{"compound": "M-phase (P21/c) HfO₂ (-101) film with 8 layers of metal ions and vacuum on both sides", "system": "1 × (O → NH) per face per cell, cell area 35 Å²", "method": "r2SCAN+rVV10", "remark": "not checked against measurements", "mean bond length of NH bound to 2 cations (at the surface) [Å]": 2.10, "mean Bader charge of NH bound to 2 cations (at the surface) [e]": -1.18, "mean bond length of O bound to 3 cations (at the surface) [Å]": 2.10, "mean Bader charge of O bound to 3 cations (at the surface) [e]": -1.30}